We ran PBEsol on Gd3Pd5RhIn3 (Imm2) and found that its mean nearest-neighbour (NN) distance of rhodium for a coordination number of 8 is 2.889 angstrom.